According to DFT-PBE, GaCu2Ag3Ni2 (#47) (at 3 GPa) has an atomic volume of 14 Å3/atom.
According to DFT-PBEsol, HgCd6PbSe8 (#6) has an atomic volume of 29 Å3/atom.
At the MACE-MPA-0+D3(BJ) (machine-learned potential) level, Ga2TeSe (R3m) (-1.5% biaxial strain in the (0001) plane) shows an atomic volume of 26 Å3/atom.
According to DFT-PBEsol, kesterite-type SnNiCu2Se4 has an atomic volume of 21 Å3/atom.